First-principles data

## bare m-ZrO2(-111) surface, ordered monolayer of the thiol C11H25NS (R-SH → RS* + H*, R = 11-aminoundecyl, H* on a surface anion), coverage 2.25 molecules nm⁻², 1 per surface cell
BEEF-vdW on rev-vdW-DF2 geometries results
remark: not checked against measurements
monolayer formation energy per molecule from the uncoated substrate and the vapor (negative values favorable): -1.77 eV

## clean rutile TiO2(110), ordered monolayer of the amine C18H39N (R-NH2 → RNH2*, R = octadecyl), coverage 5.23 molecules nm⁻², 2 per surface cell
r2SCAN+rVV10 on rev-vdW-DF2 geometries results
remark: not checked against measurements; sensitive to the slab's thickness; not every molecule is bonded to the surface
monolayer formation energy per molecule from the uncoated substrate and the vapor (negative values favorable): -2.51 eV

## bare Ni(111) surface, ordered monolayer of the carboxylic acid C13H23F3O2 (R-COOH → RCOO* + ½ H2, R = 12,12,12-trifluorododecyl), coverage 3.21 molecules nm⁻², 1 per surface cell
r2SCAN+rVV10 on rev-vdW-DF2 geometries results
remark: not checked against measurements
monolayer formation energy per molecule from the uncoated substrate and the vapor (negative values favorable): -2.10 eV
work function of the bare surface: 5.02 eV

## bare Rh(111) surface, ordered monolayer of the sulfonic acid C18H38O3S (R-SO3H → RSO3* + ½ H2, R = octadecyl), coverage 3.22 molecules nm⁻², 1 per surface cell
r2SCAN+rVV10 on rev-vdW-DF2 geometries results
remark: not checked against measurements
monolayer formation energy per molecule from the uncoated substrate and the vapor (negative values favorable): -2.76 eV
work function of the bare surface: 5.25 eV

## clean rutile SnO2(110), ordered monolayer of the phosphonic acid C6H6F9O3P (R-PO(OH)2 → RPO3H* + H*, R = 1H,1H,2H,2H-perfluorohexyl, H* on a surface anion), coverage 2.33 molecules nm⁻², 1 per surface cell
optB88-vdW on rev-vdW-DF2 geometries results
remark: not checked against measurements; sensitive to the slab's thickness; protons moved, so the layer isn't quite the equation's product
monolayer formation energy per molecule from the uncoated substrate and the vapor (negative values favorable): -4.53 eV

## bare rutile GeO2(110), ordered monolayer of the amine C12H27N (R-NH2 → RNH2*, R = dodecyl), 4.2 molecules per nm², 3 per cell
optB88-vdW on rev-vdW-DF2 geometries results
remark: not checked against measurements; sensitive to the slab's thickness; not every molecule is bonded to the surface
monolayer formation energy per molecule from the uncoated substrate and the vapor (negative values favorable): -2.77 eV